Computed values

Within DD-PBE0 on HSE06 geometries, P incorporated on the Si sublattice complexed with an O self-interstitial in alpha-quartz silica (P3₂21) (charge 0, spin 1/2, about C2 symmetry, nucleus: Si with 4 O at 1.60 to 1.64 Å, 4.04 Å from the atom with the most spin, mean of 2 alike) (remark: the isotropic part lacks core polarization) is found to have a ²⁹Si isotropic hyperfine coupling constant of 0.27 MHz and an axial spin-dipolar term b of the ²⁹Si A-tensor (A∥ = a_iso + 2b) of -0.23 MHz.
B in an interstitial position in 4H-silicon carbide (4H polytype, charge +2, spin 1/2, about C3v symmetry, nucleus: Si with 4 C at 1.88 to 1.91 Å, 3.93 Å from the atom with the most spin, mean of 3 alike) was studied in r2SCAN on HSE06 geometries (remark: the isotropic part lacks core polarization), where its ²⁹Si isotropic hyperfine coupling constant equals -7.16 MHz and its axial spin-dipolar term b of the ²⁹Si A-tensor (A∥ = a_iso + 2b) equals -0.39 MHz.
Within HSE06, interstitial Cd in diamond cubic Si (Fd-3m) (charge +1, spin 1/2, about Td symmetry, nucleus: Si with 4 Si at 2.35 to 2.46 Å and 1 Cd at 2.80 Å, 2.8 Å from the atom with the most spin, mean of 6 alike) (remark: this charge is never the stable one; probably depends on the cell's size; the isotropic part lacks core polarization) is found to have a ²⁹Si isotropic hyperfine coupling constant of -19.0 MHz and an axial spin-dipolar term b of the ²⁹Si A-tensor (A∥ = a_iso + 2b) of 0.16 MHz.
Within DD-PBE0 on HSE06 geometries, As incorporated on the N sublattice in beta-silicon nitride (charge -3, spin 1/2, on the N site with 3 Si at a mean 1.74 Å, about C1 symmetry, nucleus: Si with 4 N at 1.75 to 1.79 Å, 2.63 Å from the atom with the most spin) (remark: this charge is never the stable one; the isotropic part lacks core polarization) is found to have a ²⁹Si isotropic hyperfine coupling constant of -20.3 MHz and an axial spin-dipolar term b of the ²⁹Si A-tensor (A∥ = a_iso + 2b) of -2.96 MHz.